{"formula": "β-InSe", "xc": "PBE+D3(BJ)", "volume [Å³/atom]": 29.4}
{"formula": "Mo4STe7", "sg": "P3m1, No. 156", "case": "biaxial ε_∥ = +1.2%, (0001) plane", "xc": "rev-vdW-DF2", "strain energy per atom [meV atom⁻¹]": 3.260, "⟨σ_∥⟩ (tension positive) [GPa]": 1.856}